Calculated properties

Ga<sub>6</sub>Ru<sub>2</sub>Ca<sub>3</sub>Li [No. 160] by DFT (r2SCAN) => theoretical E<sub>g</sub> 0.00 eV
Ti<sub>3</sub>Al (trititanium aluminide) [No. 139] by DFT (PBEsol) => longitudinal sound velocity v<sub>l</sub> (polycrystalline) 6.922 km s⁻¹, transverse wave speed c<sub>T</sub> in a polycrystalline solid 3.942 km s⁻¹, Debye temperature derived from elastic moduli 516.3 K [observed: Ti0.75Al0.25 (alloy, α2): Debye temperature 495 K (calorimetric, low-temperature calorimetry)]